Simulation summary

* Ge2SSe (space group Pmn2_1): rev-vdW-DF2 volume 22 Å³/atom
* Rh-Co compound RhCo (space group R-3m): MACE-MPA-0 (machine-learned potential) (remark: not the ground state) volume 13 Å³/atom
* Ag-In-Sn compound Ag2In4Sn (space group I4mm), +2.4% biaxial strain parallel to (100): r²SCAN density of states within about 0.2 eV of the Fermi level 0.412 states/eV per atom
* bismuth vanadium telluride BiVTe4 (space group P2/m), -2.4% biaxial strain parallel to (001): GGA-PBEsol volume 28 Å³/atom
* strontium zinc antimonide SrZn2Sb2 (space group P-3m1): r²SCAN density of states within about 0.2 eV of the Fermi level 0.017 states/eV per atom
* bixbyite In2O3 (space group Ia-3): GGA-PBEsol formation energy -1.6 eV/atom; vs experiment: formation enthalpy = -925.27 kJ/mol (298 K)
* Sn3SiO8 (space group Cmmm): rSCAN (remark: doubtful: it includes the strain energy of another functional's geometry) energy relative to the Immm order -14.14 meV/atom
* metallic silver: r²SCAN density of states within about 0.2 eV of the Fermi level 0.258 states/eV per atom, mean Fermi velocity 14.69 10⁵ m/s
* LaNiGa2 (space group Cmmm), +2.4% uniaxial strain along [010]: r²SCAN density of states within about 0.2 eV of the Fermi level 0.625 states/eV per atom
* niobium tungsten rhenium telluride NbW2ReTe8 (space group Pmm2): GGA-PBE calculated smallest direct gap 0.617 eV
* indium aluminum antimonide InAlSb2 (space group P3m1): DFT-LDA mean electron effective mass 0.06 m_e
* MoRu2IrO8 (space group Cmm2): DFT-LDA volume 10 Å³/atom